Computed values

formula	symmetry	method	result	experiment
YB6	Pm-3m	r2SCANh	elastic stiffness coefficient c33 488 GPa; elastic stiffness coefficient c44 36.4 GPa; elastic stiffness coefficient c66 36.4 GPa	-
rock-salt sodium fluoride	-	DFT-PBEsol	high-frequency dielectric constant ε∞ 1.90	electronic permittivity = 1.74